vdW-DF-cx gives ordered Hf0.25Ti0.25Zr0.5O2 (space group P-42m) (remark: doubtful: it includes the strain energy of another functional's geometry) an excess enthalpy over a mechanical mixture of Pban HfZrO4 and Pban TiZrO4 of -9.796 meV per atom. DFT-PBEsol predicts that ordered Hf0.5Ti0.5Ge(010) surface (space group Amm2) (3.8 Å thick) has a WF of 4.13 eV. DFT (LDA) predicts that ordered Sn0.25Si0.25Ge0.5(11-20) surface (space group P3m1) (hydrogen-terminated film, 6.2 Å thick) has a conduction band minimum below the vacuum level of 3.07 eV. rev-vdW-DF2 predicts that a neutral B vacancy in GaBS2 (space group P-6m2) (32-atom cell, from the pure elements) has a ΔEf of 2.59 eV.